Calculated properties

| Formula | Symmetry | Case | Method | Remark | Result |
|---|---|---|---|---|---|
| gas-phase reaction SiCl(CH3)3 + SiH3OSiOSiH3 → Si(CH3)3(SiCl(OSiH3)2) | - | second reactant: a molecular model of a twofold Si, which is a silylene; surface modeled: silica | transition-state theory with Eckart tunneling on r2SCAN-D4//ωB97X-D3(BJ) | not checked against measurements | log10 of the rate constant in cm³ molecule⁻¹ s⁻¹ (300 °C, high-pressure limit) -19.4 |
| amorphous 2:1:3 indium-gallium-zinc oxide | - | O atom (bonded to 1 In, 1 Ga and 1 Zn; to 2 In, 1 Ga and 1 Zn without the defect; 2.18 Å from the defect) at interstitial H (charge +1; as a hydroxyl; nearest metals In at 2.5 Å, In at 2.7 Å, In at 2.8 Å, Zn at 2.9 Å and Zn at 3.1 Å) | DFT (r2SCAN) | such values missed their lab check; a learned potential made the glass | quadrupole coupling C_Q of ¹⁷O 4.29 MHz; field-gradient asymmetry η 0.72 |
| 4-layer GaSe slab in the AbbA/BccB/CbbC/BccB stacking order | - | sites lettered from the bottom, anions in capitals | DFT (LDA) | not checked against measurements | spacing between the facing atomic planes of layers 1 and 2 (from the bottom) 3.096 Å; spacing between the facing atomic planes of layers 2 and 3 (from the bottom) 3.142 Å; spacing between the facing atomic planes of layers 3 and 4 (from the bottom) 3.143 Å |
| interstitial O in amorphous In-Zn oxide (In:Zn = 1:1) | - | at a site where it rests at charge 0 as a peroxide ion, with O bonded to Zn at 1.96 Å, Zn at 2.09 Å, and O bonded to Zn at 2.06 Å, In at 2.13 Å | DD-PBE0 | a learned potential made the glass; not checked against measurements, and a related check on crystals missed; a single hole may be bound too weakly; one site in one model | effective correlation energy U -1.15 eV |
| the gas-phase oxidative addition Ru(acac)2(CO) + HI → RuH(acac)2I(CO) | - | acac: acetylacetonate | ωB97X-D3(BJ) | - | transition-state entropy at 298 K and 1 bar (relative to the separated reactants, singlet path, step 2 of 2) -155.6 J/(mol K); zero-point contribution to the transition-state enthalpy (relative to the separated reactants, singlet path, step 2 of 2) 8.2 kJ/mol |
| Si-Si cleavage reaction between F⁻(aq) and the Si(SiH₃)(OH)₂-SiH₃ cluster model of silicon | - | 6 further explicit waters, etchant at 1 mol/L, associative path | LC-ωPBE-D3(BJ)/SMD//B3LYP-D4 | this method missed its lab check; the change with temperature is unreliable | log10 of the Eyring rate per bond in s⁻¹ (80 °C, 1 mol/L of etchant) 3.1 |
| monoclinic HfO₂ | - | F–Y complex (F_{O}–Y_{Hf}), charge 0, on the O site with 3 Hf at 2.04 to 2.14 Å, atom: Y with 6 O at 2.15 to 2.33 Å and 1 F at 2.24 Å, part of the defect | HSE06 ΔSCF on r2SCAN geometries | such values missed their lab check, which had only other elements | core-level Y 3d binding-energy shift (relative to Y on Hf's site at charge -1) 0.58 eV |
| the reaction Rh(Me-amd)(CO)2* → Rh(CO)2* + Me-amd* on Rh(111) precovered with 10.2 O per nm² | - | 1.57 nm² cell, Me-amd: N,N'-dimethylacetamidinate | optB88-vdW//rev-vdW-DF2 | the same calculation in rev-vdW-DF2 missed its lab check on clean surfaces' barriers; DFT didn't follow the whole path | activation barrier from the adsorbed reactant 1.04 eV; energy of the transition state relative to the gas-phase reactant -0.91 eV |
| amorphous Ga2O3 | - | Ga atom (bonded to 4 O; 2.50 Å from the defect) at interstitial H (charge +1; as a hydroxyl; nearest metals Ga at 2.5 Å, Ga at 2.5 Å, Ga at 2.7 Å, Ga at 2.9 Å and Ga at 3.1 Å) | HSE06 on r2SCAN geometries | such values missed their lab check; a learned potential made the glass | quadrupole coupling C_Q of ⁷¹Ga 21.2 MHz |
| HfZrO4 | Pc | F on O's site next to W on Hf's site, polar orthorhombic phase, Hf and Zr in alternate (001) planes, charge -1, spin 1, on the O site with 2 Hf and 1 Zr at a mean 2.11 Å, about C1 symmetry, nucleus: W with 5 O at 2.05 to 2.25 Å, 1 F at 2.32 Å and 1 Zr at 2.81 Å, part of the defect and with the most spin | hybrid DFT (HSE06) | - | net spin on the atom (in its Voronoi cell) 1.581 electrons; net s spin on the atom (in its PAW sphere) 0.090 electrons; net p spin on the atom (in its PAW sphere) 0.002 electrons; net d spin on the atom (in its PAW sphere) 1.464 electrons |
| non-crystalline Ga-Zn oxide of metal composition Ga:Zn = 1:2 | - | O atom (bonded to 4 Zn at 1.95 to 2.01 Å), defect-free, quenched sample 6 | DFT (r2SCAN) | such values missed their lab check; a learned potential made the glass | quadrupole coupling C_Q of ¹⁷O 2.84 MHz; field-gradient asymmetry η 0.81 |
| reaction chd* → cyclo[CH₂CHCHCHCHCH]* + H* on Ru(0001) precovered with 2.9 CH₂CHCH₂ per nm² | - | 1.02 nm² cell, chd: 1,3-cyclohexadiene | rev-vdW-DF2 | this method missed its lab check on clean surfaces' barriers; any barrier to entering the layer is left out | energy of the transition state relative to the gas-phase reactant -1.55 eV |
| non-crystalline In-Zn oxide of metal composition In:Zn = 1:5 | - | O atom (bonded to 4 Zn; 3.18 Å from the defect) at an O vacancy with one H 2.7 Å away (charge -1; as H on metal; the missing O was bonded to 4 Zn; the metals nearest to the vacant site are Zn at 1.6 Å, Zn at 1.7 Å, Zn at 1.7 Å, Zn at 2.8 Å and Zn at 3.1 Å) | LAK on r2SCAN geometries | such values missed their lab check; a learned potential made the glass; metals trap two of the electrons, and in HSE06 such forms are almost never as stable as charge +1 | quadrupole coupling C_Q of ¹⁷O 3.11 MHz |
| gaseous BMe3(SMe2) | - | name: (dimethyl sulfide)trimethylboron | ωB97M-V//ωB97X-D3(BJ) | not checked against measurements; the ion is at best metastable; a dipole-bound anion wouldn't show in this basis | adiabatic electron affinity (the anion is in loosely held pieces) -0.12 eV |
| N on O's site with added H near the interface of amorphous HfO2 on amorphous In2O3 | - | 0.6 Å into the amorphous In2O3 from interface 1 | HISS | one site in one model; the glass itself may hold the carrier; the passivant doesn't stay bonded at the defect; includes a wider rearrangement of the stack; an unsure charge correction; its depth differs with its charge; the same calculation in HSE06 missed its lab check | transition level above valence band of amorphous In2O3 (+6/0) 2.48 eV |
| HfF₄ surface with (100) orientation | - | ligand transfer F* + AlCl(CH3)2 → CH3* + AlFCl(CH3), which hands CH3 to a top Hf atom (originally bonded to 6 F; already with 2 CH3 in place of as many F), 1.52 nm² cell | r2SCAN+rVV10 | this method missed its lab check on barriers; a lower path may exist; the barrier may be largely the molecule's release from another site | activation barrier (from the adsorbed state) 2.08 eV; transition-state energy (relative to the separated reactants) 0.48 eV |
| NH₂ on Ge(100)-(2×1) bearing a SH–H pair on every dimer in the same-side (non-alternating) arrangement along the row | - | coverage 0.78 per nm², intact | HSE06-D3//r2SCAN+rVV10 | not checked against measurements; at best metastable, as a reacted form is lower in r2SCAN+rVV10; a bond of the surface opens | adsorption energy (negative if bound) -1.58 eV |
| c-In₂O₃ | - | vanadium-on-In substitution, charge 0, spin 1, on the In site with 6 O at a mean 2.19 Å, about C2 symmetry, nucleus: In with 6 O at 2.13 to 2.24 Å, 3.82 Å from the atom with the most spin, mean of 2 alike | hybrid DFT (HSE06) | the isotropic part lacks core polarization | isotropic ¹¹⁵In hyperfine coupling a 13.5 MHz; axial ¹¹⁵In hyperfine coupling b (A∥ = a + 2b) 0.59 MHz |
| wet-etch step in which aqueous OH⁻ breaks the In-P bond of the InP cluster model In(OH)₂(H₂O)-PH₂ | - | 3 further explicit waters, etchant at 1 mol/L, hydrolysis | DLPNO-CCSD(T)/CBS//B3LYP-D4 plus ωB97M-V/SMD solvation | this method missed its lab check; the metal has fewer neighbors than in many solids, so may react far more easily than its film; the metal may hold too few waters; ωB97M-V's barriers on metals are below measured ones | Gibbs energy barrier at 25 °C (largest rise from the reactants or any minimum reached first) 108.5 kJ/mol; log10 of the Eyring rate per bond in s⁻¹ (25 °C, 1 mol/L of etchant) -6.2 |
| tetragonal Ru₂Al₃ | I4/mmm | Na-on-Al substitution (Na_{Al}), the lowest of the inequivalent sites, rich limits set by the pure elements or spontaneous vacancies, ignoring other compounds | DFT (r2SCAN) | not checked against measurements | solution energy (Ru-rich, Na from bulk Na) 2.44 eV; solution energy (Al-rich, Na from bulk Na) 3.72 eV |
| interstitial Ga near the interface of amorphous Al2O3 on amorphous InGaZn4O7 | - | 4.7 Å into the amorphous Al2O3 from interface 1, bonded to 5 O at charge +3, bonded to 1 Al + 2 O at charge +1, Fermi level at the VBM of amorphous InGaZn4O7, against α-Ga | DFT (r2SCAN) | one site in one model; not converged with the cell's size; not checked against measurements | formation energy (charge +3) -4.71 eV; formation energy (charge +2) -2.18 eV |
| vapor-phase oxidative addition (OA) step NiCl₂ + CH₃CH₂I → Ni(C₂H₅)Cl₂I | - | - | ωB97M-V//ωB97X-D3(BJ) | this method missed its lab check on activation energies; backside and radical paths weren't searched | activation enthalpy at 298 K (from separated reactants, triplet path) 116.7 kJ/mol |
| amorphous 4:1:1 indium-gallium-zinc oxide | - | In atom (bonded to 5 O; 2.91 Å from the defect) at an O vacancy holding two H (charge 0; as two H on metals; the missing O was bonded to 3 In; nearest metals In at 2.1 Å, In at 2.2 Å, In at 2.2 Å, In at 3.0 Å and In at 3.4 Å) | DFT (r2SCAN) | not checked against measurements; a learned potential made the glass; with the core hole its sign may differ | initial-state In 1s binding-energy shift (relative to its element's mean in the defect-free film) 0.10 eV; initial-state In 1s binding-energy shift (relative to the same atom without the defect) 0.04 eV |
| reaction in which HF cleaves the Ge–N bond of GeF₃-NH₂, a model fragment of an oxidised germanium nitride surface, in an aqueous medium | - | 3 further explicit waters, etchant at 1 mol/L, associative path | r2SCAN-D4/SMD//B3LYP-D4 | this method missed its lab check; the change with temperature is unreliable | log10 of the Eyring rate per bond in s⁻¹ (80 °C, 1 mol/L of etchant) -0.4 |